{"compound": "VBr3", "space_group": "C2/c", "method": "HSE06 hybrid DFT", "magnetic moment [μB per atom]": 0.00}
{"compound": "AuK2Rb2Sb", "space_group": "P-6m2", "method": "r2SCAN+rVV10", "magnetic moment [μB per atom]": 0.00}
{"compound": "ClF·HF", "space_group": "P21", "method": "r2SCAN+D4", "magnetic moment [μB per atom]": 0.00}
{"compound": "AgI3", "space_group": "R-3m", "method": "DFT (PBE)", "magnetic moment [μB per atom]": 0.00}
{"compound": "CaHgO2", "space_group": "R-3m", "method": "HSE06 hybrid DFT", "magnetic moment [μB per atom]": 0.00}
{"compound": "ScSe3Y", "space_group": "P2/m", "method": "r2SCAN+rVV10", "magnetic moment [μB per atom]": 0.00}
{"compound": "Br2Ca2Se", "space_group": "P-3m1", "method": "r2SCAN+rVV10", "magnetic moment [μB per atom]": 0.00}
{"compound": "C2CrV2", "space_group": "Cmcm", "method": "r2SCAN meta-GGA", "magnetic moment [μB per atom]": 0.00}
{"compound": "AgO", "space_group": "P42/mmc", "method": "r2SCAN meta-GGA", "magnetic moment [μB per atom]": 0.00}
{"compound": "Cl2Cs2I4Ti", "space_group": "I4/mmm", "method": "r2SCAN+rVV10", "magnetic moment [μB per atom]": 0.00}
{"compound": "KLaS2", "space_group": "R-3m", "method": "r2SCAN meta-GGA", "magnetic moment [μB per atom]": 0.00}
{"compound": "GdRu", "space_group": "Pm-3m", "method": "r2SCAN meta-GGA", "magnetic moment [μB per atom]": 3.55}
{"compound": "F5FeK2", "space_group": "C2/m", "method": "r2SCAN+U", "magnetic moment [μB per atom]": 0.00}
{"compound": "Au2Ni3Zr", "space_group": "R3m", "method": "r2SCAN meta-GGA", "magnetic moment [μB per atom]": 0.00}
{"compound": "C7H5N3S2", "space_group": "P1", "method": "PBE+D3", "magnetic moment [μB per atom]": 0.00}
{"compound": "WBr2F", "space_group": "Cmcm", "method": "r2SCAN+U+rVV10", "magnetic moment [μB per atom]": 0.00}
{"compound": "YbZrF6", "space_group": "Fm-3m", "method": "r2SCAN meta-GGA", "magnetic moment [μB per atom]": 0.00}
{"compound": "L10 AuFe", "method": "r2SCAN meta-GGA", "magnetic moment [μB per atom]": 1.56}
{"compound": "Cs2FeCl4", "space_group": "Pnma", "method": "r2SCAN+rVV10", "remark": "the magnetic order is undecided", "magnetic moment [μB per atom]": 0.00}
{"compound": "Br6Cs2GaNa", "space_group": "Fm-3m", "method": "r2SCAN meta-GGA", "magnetic moment [μB per atom]": 0.00}
{"compound": "B6Os2W", "space_group": "P63/mmc", "method": "DFT (PBE)", "magnetic moment [μB per atom]": 0.00}
{"compound": "CaEuHN", "space_group": "P63mc", "method": "BEEF-vdW", "remark": "the magnetic order is undecided", "magnetic moment [μB per atom]": 1.75}
{"compound": "NSnTi3", "space_group": "Pm-3m", "method": "DFT (PBE)", "magnetic moment [μB per atom]": 0.38}
{"compound": "Fe5Ti", "space_group": "F-43m", "method": "DFT (PBE)", "magnetic moment [μB per atom]": 1.67}
{"compound": "Ca(OH)Br (calcium hydroxide bromide)", "space_group": "P3m1", "method": "rev-vdW-DF2", "magnetic moment [μB per atom]": 0.00}
{"compound": "HfIr3", "space_group": "P63/mmc", "method": "DFT (PBE)", "magnetic moment [μB per atom]": 0.00}
{"compound": "Bi2FK2Lu2", "space_group": "I4/mmm", "method": "r2SCAN meta-GGA", "magnetic moment [μB per atom]": 0.00}
{"compound": "KVO2", "space_group": "Pbca", "method": "r2SCAN+U", "remark": "the magnetic order is undecided", "magnetic moment [μB per atom]": 0.50}
{"compound": "GaLuZn", "space_group": "P63mc", "method": "r2SCAN meta-GGA", "magnetic moment [μB per atom]": 0.00}
{"compound": "NiO6Sr2Ta", "space_group": "I4/m", "method": "r2SCAN+U", "remark": "the magnetic order is undecided", "magnetic moment [μB per atom]": 0.00}
{"compound": "CrMg2O6Ru", "space_group": "R3", "method": "r2SCAN meta-GGA", "magnetic moment [μB per atom]": 0.00}
{"compound": "As2Ca2Mn", "space_group": "Ibam", "method": "DFT (PBE)", "magnetic moment [μB per atom]": 0.00}